Simulation summary

LaPd4In3 [R-3m]; r²SCAN; bulk modulus 97 GPa